First-principles data

Compound & Case & Theory & Remark & Result \\
\hline
amorphous Ga-Zn-O with Ga:Zn = 5:1 & 11 non-hydroxyl O atoms (those within 4 Å of the defect) at interstitial H (charge -1; as a hydroxyl; nearest metals Ga at 2.4 Å, Ga at 2.6 Å, Zn at 2.7 Å, Ga at 3.0 Å and Ga at 3.2 Å) & DFT (r2SCAN) & not checked against measurements; a learned potential made the glass; metals trap two of the electrons; includes a lasting rearrangement of the glass; without the cell's charged background, about 0.2 eV higher per unit of positive charge & mean initial-state O 1s binding-energy shift (relative to the same atoms without the defect) -0.16 eV \\
amorphous Ga-Zn-O with Ga:Zn = 1:2 & 14 O atoms (those within 4 Å of the defect) at an O vacancy holding one H (charge -1; as H on metal; the missing O was bonded to 1 Ga and 2 Zn; nearest metals Zn at 1.3 Å, Zn at 2.0 Å, Ga at 2.7 Å, Ga at 3.2 Å and Ga at 3.4 Å) & DFT (r2SCAN) & not checked against measurements; a learned potential made the glass; metals trap two of the electrons, and in HSE06 such forms are almost never as stable as charge +1; without the cell's charged background, about 0.2 eV higher per unit of positive charge & mean initial-state O 1s binding-energy shift (relative to the same atoms without the defect) -0.17 eV \\
amorphous In-Ga-O with In:Ga = 2:1 & 16 non-hydroxyl O atoms (those within 4 Å of the defect) at an O vacancy holding two H (charge +2; as one H on metal and a hydroxyl; the missing O was bonded to 2 In and 2 Ga; nearest metals Ga at 1.8 Å, Ga at 1.9 Å, In at 2.7 Å, In at 3.2 Å and Ga at 3.5 Å) & DFT (r2SCAN) & not checked against measurements; a learned potential made the glass; includes a lasting rearrangement of the glass; without the cell's charged background, about 0.2 eV higher per unit of positive charge & mean initial-state O 1s binding-energy shift (relative to the same atoms without the defect) 0.09 eV \\
amorphous In-Ga-O with In:Ga = 1:1 & 13 O atoms (those within 4 Å of the defect) at an O vacancy (charge +2; the missing O was bonded to 4 In; nearest metals In at 2.1 Å, In at 2.2 Å, In at 2.2 Å, In at 2.2 Å and Ga at 3.4 Å) & DFT (r2SCAN) & not checked against measurements; a learned potential made the glass; without the cell's charged background, about 0.2 eV higher per unit of positive charge & mean initial-state O 1s binding-energy shift (relative to the same atoms without the defect) 0.22 eV \\
amorphous InGaZnO_x (In/Ga/Zn molar ratio 1/4/1) & 14 O atoms (those within 4 Å of the defect) at an O vacancy (charge +2; the missing O was bonded to 3 Ga; nearest metals Ga at 2.4 Å, Ga at 2.8 Å, Ga at 2.9 Å, Ga at 3.2 Å and Ga at 3.3 Å) & DFT (r2SCAN) & not checked against measurements; a learned potential made the glass; includes a lasting rearrangement of the glass; without the cell's charged background, about 0.2 eV higher per unit of positive charge & mean initial-state O 1s binding-energy shift (relative to the same atoms without the defect) 0.08 eV \\
amorphous Ga-Zn-O with Ga:Zn = 2:1 & 17 O atoms (those within 4 Å of the defect) at an O vacancy holding two H (charge 0; as two H on metals; the missing O was bonded to 2 Ga and 1 Zn; nearest metals Ga at 1.7 Å, Ga at 1.9 Å, Zn at 2.0 Å, Zn at 3.0 Å and Ga at 3.1 Å) & DFT (r2SCAN) & not checked against measurements; a learned potential made the glass & mean initial-state O 1s binding-energy shift (relative to the same atoms without the defect) -0.02 eV \\
amorphous InGaZnO_x (In/Ga/Zn molar ratio 1/3/6) & 84 O atoms, defect-free, quenched sample 7 & DFT (r2SCAN) & not checked against measurements; a learned potential made the glass & mean initial-state O 1s binding-energy shift (of the 3 bonded to 1 In and 2 Zn, relative to the mean of all) -0.59 eV; mean initial-state O 1s binding-energy shift (of the 5 bonded to 1 In and 3 Zn, relative to the mean of all) -0.07 eV; mean initial-state O 1s binding-energy shift (of the 7 bonded to 4 Zn, relative to the mean of all) 0.12 eV \\
a-InGaZnO4 (low density, 5.53 g/cc) & 16 O atoms (those within 4 Å of the defect) at an O vacancy with one H 2.7 Å away (charge -1; as H on metal; the missing O was bonded to 1 Ga and 2 Zn; the metals nearest to the vacant site are Ga at 1.4 Å, Zn at 1.8 Å, Ga at 2.9 Å, Zn at 3.4 Å and Ga at 3.7 Å) & DFT (r2SCAN) & not checked against measurements; a learned potential made the glass; metals trap two of the electrons, and in HSE06 such forms are almost never as stable as charge +1; without the cell's charged background, about 0.2 eV higher per unit of positive charge & mean initial-state O 1s binding-energy shift (relative to the same atoms without the defect) -0.21 eV \\